Simulation summary

hexagonal SiC (4H, P6₃mc) with 1.3×10²¹ Ti atoms/cm³ occupying 2.78% of the C positions, neutral dopant in a periodic supercell, quasi-cubic site with 4 Si neighbors, undoped r2SCAN lattice parameters, Cs site symmetry, without SOC
functional: TASK on r2SCAN geometries
remark: not checked against measurements
center of the conduction-band Ti d level relative to the valence band edge: 3.44 eV
onset of the Ti d band within the conduction band, measured from the valence band top: 3.06 eV
highest energy of the Ti d manifold in the CB relative to the VB edge: 4.71 eV
Ti d-level occupancy (level in the CB): 0.0 %
fraction of the conduction-band Ti d level localized on Ti: 47 %